Calculated properties

CCSD(T)//ωB97X-D3(BJ) gives the gas-phase dissociation MoHF2 → MoF2 + H (remark: not checked against measurements) a bond dissociation energy at 0 K of 2.68 eV.
r2SCAN-D4//ωB97X-D3(BJ) gives the dissociation of gaseous IrH(PF3)3 into IrH(PF3)2 and PF3 (remark: not checked against measurements) a bond dissociation energy at 0 K of 2.30 eV.
CCSD(T)//ωB97X-D3(BJ) predicts that the gas-phase diatomic BeF dissociating to Be + F (remark: not checked against measurements) has a bond dissociation energy at 0 K of 5.78 eV.
B2GP-PLYP-D3(BJ)//ωB97X-D3(BJ) gives the gas-phase dissociation TiCpBr2 → TiCpBr + Br (remark: not checked against measurements) a bond dissociation energy at 0 K of 3.85 eV.